Q: What does LC-ωPBE-D3(BJ)/SMD//B3LYP-D4 give for water attack facilitated by HF(aq) on the SiN_x model cluster SiF3-NHSiH3 with rupture of the Si–N bond (1 M etchant, 3 more waters treated explicitly, associative channel) (remark: this method missed its lab check; another path, with a much lower barrier, may be taken instead; rough, as its top isn't a saddle; ωB97M-V's Si-N barriers are far below those from measured etch rates)?
A: The ΔG‡ at 25 °C (maximum rise in G from the reactants or any prior minimum) is 30.8 kJ mol⁻¹ and the log10 of the per-bond transition state theory rate in s⁻¹ at 25 °C in 1 M etchant is 7.4.

Task: estimate the rev-vdW-DF2 result for CN-covered Co/Si-terminated CoSi(100) (1.17 nm² of surface per periodic cell) (remark: not checked against measurements; the surface itself rearranges; at best metastable in rev-vdW-DF2; lies above a mixture of thinner and denser layers in rev-vdW-DF2).
Answer: integral formation energy per adsorbate at 10.2 nm⁻² coverage, vs. CH4(g), NH3(g) and H2(g) 2.88 eV

Q: What does r²SCAN+rVV10 give for a free-standing (100) slab of cubic (Fm-3m) ZrO2 with 8 cation layers (adsorbates: none, symmetry: constrained) (remark: not checked against measurements; keeps its phase only while its symmetry is held; the k-mesh can miss a band edge)?
A: The EA (bulk band edge, mean of both faces) is 4.06 eV.

Q: What does rev-vdW-DF2 give for SiCl2I2 on Si-terminated MnP-type RhSi(011), axes b < a < c?
A: The ΔZPE_ads is 0 eV, the net Bader charge of the adsorbate is -0.02 e, the work function change upon adsorption at one adsorbate per 1.58 nm² is -0.23 eV and the highest harmonic vibrational frequency of the adsorbate is 541 cm⁻¹.

Task: estimate the r²SCAN molecular dynamics result for one impact of a neutral 5 eV Cl atom on Cl-passivated 2×1 Si(100) surface with each dimer atom capped by a single Cl (incident along the normal, aimed at a point 0.1 Å from the highest Si atom, on a line that passes 0.75 Å from Cl 1.9 Å above the top and 0.10 Å from Si at the top, slab at 0 K, depths below the host's highest atom, negative above it) (remark: one trajectory, not a mean).
Answer: lattice kinetic energy of the slab at time 88.4 fs 3.13 eV, lattice kinetic energy of the slab at time 129.9 fs 1.57 eV, lattice kinetic energy of the slab at time 171.9 fs 1.66 eV, lattice kinetic energy of the slab at time 213.7 fs 2.78 eV, lattice kinetic energy of the slab at time 285.3 fs 2.83 eV and lattice kinetic energy of the slab at time 324.3 fs 1.82 eV

Q: What does r²SCAN molecular dynamics give for one impact of a neutral 25 eV H atom on a-SiO2 (free OH areal density 1.4 nm⁻²) (incident along the normal, aimed at a point 0.1 Å from the highest Si atom, on a line that passes 1.28 Å from O at the top and 1.96 Å from H 0.1 Å above the top, slab at 0 K) (remark: not checked against measurements; the pseudopotentials make the closest collision's repulsion too low; one trajectory, not a mean; a learned potential made the glass)?
A: The number of substrate bonds left broken is 0.00.

Task: estimate the one-shot HSE06 on r²SCAN+rVV10 orbitals and geometries result for a wurtzite GaN (10-10) slab model (space group P63mc, 6 cation layers, no substrate) (2×1 slab model with a 33 Å² cross section, 5 H2O added to each of its two faces) (remark: the same calculation in r2SCAN+rVV10 missed its lab check).
Answer: surface energy per unit area (mean of both faces, relative to the crystal and free H2O at 0 K) -1.26 J/m² and ΔE per adsorbed H2O with respect to the clean film (negative when adsorption is favored) -1.258 eV

Task: estimate the PBE0-D3(BJ)//ωB97X-D3(BJ) result for the gas-phase dissociative electron attachment e⁻ + MoCpBr → MoCp⁻ + Br (remark: not checked against measurements).
Answer: thermodynamic threshold energy at 0 K 3.71 eV

Q: What does HSE06 on r²SCAN geometries give for a Ga atom (bonded to 4 O; 3.11 Å from the defect) at interstitial H (charge +1; as a hydroxyl; nearest metals In at 2.6 Å, Ga at 2.7 Å, Zn at 2.7 Å, Zn at 2.8 Å and Ga at 3.0 Å) in amorphous InGaZnO4 (remark: such values missed their lab check; a learned potential made the glass)?
A: The ⁷¹Ga QCC (C_Q) is -12.7 MHz.

Task: estimate the rev-vdW-DF2 result for the formation of CH2* and adsorbed atomic carbon from CH2C* on Ru/Si-terminated RuSi(110) (structure type CsCl) (remark: not checked against measurements).
Answer: energy change of the surface reaction, each species adsorbed on its own 1.28 eV

Q: What does PBEsol on r²SCAN+rVV10 geometries give for perovskite SrTiO3 with 2 La for Sr and 2 Sc for Ti in 8 formula units (one quasi-random cell, stress-free, space group Cc, pseudocubic axes a ≤ b ≤ c) (remark: not checked against measurements)?
A: The ⟨Z*_aa⟩ of Ti is 6.34 e, the bb component of the Born effective charge tensor averaged over Ti sites is 6.34 e, the average dynamical effective charge of titanium in the c direction is 6.41 e, the ⟨Z*_aa⟩ of Sc is 4.74 e, the bb component of the Born effective charge tensor averaged over Sc sites is 4.74 e and the average dynamical effective charge of scandium in the c direction is 4.36 e.

Q: What does DFT-LDA give for planar-constrained hexagonal h-AlN with 4.17% of the cations replaced by Mg and 4.17% by Ti (stress-free, Al44Mg2Ti2N48 SQS supercell, one configuration) (remark: not checked against measurements)?
A: The a lattice parameter is 3.294 Å and the lattice constant c is 4.112 Å.